Compound  Space group  Functional  Mean Bader basin volume (Rb) [Å³]  Mean Bader basin volume (Tl) [Å³]  Mean Bader basin volume (Mo) [Å³]  Mean Bader basin volume (Br) [Å³]
rubidium thallium molybdenum bromide (RbTlMoBr6)  P-31c  r²SCAN+U+rVV10  29.2  25.8  15.1  40.4